DFT results

Q: What does DFT-LDA give for RbBrCl$_2$ (R$\bar{3}$m)?
A: The lowest optical phonon frequency at Γ (imaginary shown as negative) is 67.24 cm⁻¹, the average ε$_∞$ is 3.739, the directionally averaged long-wavelength refractive index is 1.934 and the birefringence (n$_e$ − n$_o$) is 0.638.

Q: What does DFT-LDA give for YInAl$_2$N$_4$ (I$\bar{4}$)?
A: The theoretical electronic band gap is 1.96 eV.

Task: estimate the HSE06+D3(BJ) result for Nb2O2IBr3 (P1) (+3% uniaxial strain along [010], other dimensions held).
Answer: lowest optical phonon frequency at Γ (imaginary shown as negative) 64.91 cm⁻¹

Task: estimate the r²SCAN+rVV10 result for InGaBi2 (P-4m2).
Answer: volume 34.6 Å3/atom

Q: What does r2SCAN meta-GGA give for cesium dichloroiodide (P6$_3$/mmc)?
A: The average ε$_∞$ is 2.350, the directionally averaged long-wavelength refractive index is 1.533 and the birefringence (n$_e$ − n$_o$) is 0.365.
As measured, CsICl2 (R-3m) has a refractive index of 1.611 (at 589 nm, in the basal plane).

Q: What does HSE06 hybrid DFT give for YPd (Cmcm)?
A: The average DOS within approximately ±0.2 eV of the Fermi level is 0.519 states/eV per atom and the mean Fermi velocity ⟨v$_F$⟩ is 5.604 10⁵ m/s.

Q: What does r2SCAN meta-GGA give for Sc$_2$AlN$_3$ (P$\bar{3}$m1) (+0.8% (0001) biaxial strain)?
A: The theoretical electronic band gap is 0.76 eV.

Q: What does HSEsol give for infinite-layer LaNiO$_2$ (-1.6% (001) biaxial strain) (remark: doubtful)?
A: The volume is 12.5 Å3/atom.